## rhombohedral Nb2WTiC4 in R3m
GGA-PBEsol results
volume per atom: 10.5 A^3/atom